Calculated properties

compound  symmetry  case  theory  remark  result
Ga3AlAsP2Sb  Pm  -  DFT (LDA)  doubtful: it includes the strain energy of another functional's geometry  energy relative to the Pmm2 order -11.58 meV/atom
MgSnS2  P4/nmm, no. 129  -  rVV10  -  calculated band gap 0.56 eV
Re2MoO9  P4/mmm, no. 123  biaxial ε∥ = +4.5%, (110) plane  DFT (LDA)  doubtful  energy relative to the unstrained cell 66.74 meV/atom
TiSi  Fm-3m, no. 225  -  DFT-PBE  without LO-TO splitting  top optical phonon 395 cm⁻¹